DFT results

| compound | space group | case | functional | result |
|---|---|---|---|---|
| Mg₂Hf₂SbAs | Cmcm | - | DFT (r2SCAN) | longest Mg bond length in the first coordination shell 3.258 Å |
| inverse spinel magnesium orthotitanate | Imma | ε_biax = -3% in the (010) plane | DFT (PBEsol) | longest Mg bond length in the first coordination shell 2.056 Å; ε_⊥ (normal to the (010) plane) 2.007 % |
| MgTi₂O₄ | Cmcm | ε_biax = +3% in the (001) plane | DFT (r2SCAN) | longest Mg bond length in the first coordination shell 2.248 Å; ε_⊥ (normal to the (001) plane) -1.974 % |
| MgCd₂Zn₃Te₆ | Cm | ε_biax = -0.75% in the (010) plane | DFT (r2SCAN) | longest Mg bond length in the first coordination shell 2.783 Å; ε_⊥ (normal to the (010) plane) 0.634 % |
| Mg₃CdF₈ | Cmmm | ε_biax = +1.5% in the (100) plane | DFT (PBEsol) | longest Mg bond length in the first coordination shell 2.085 Å; ε_⊥ (normal to the (100) plane) -0.770 % |
| MgZnNa₄Si₂Se₈ | Amm2 | at 1 gigapascals | hybrid DFT (HSE06) | longest Mg bond length in the first coordination shell 2.577 Å; (V − V_0)/V_0 -2.632 % |
| Mg₃Pt₃Zn₂ | Immm | ε_biax = +1.5% in the (001) plane | DFT (r2SCAN) | longest Mg bond length in the first coordination shell 2.905 Å; ε_⊥ (normal to the (001) plane) -1.726 % |
| MgZnGa₂Al₂O₈ | Imm2 | - | hybrid DFT (HSE06) | longest Mg bond length in the first coordination shell 1.969 Å |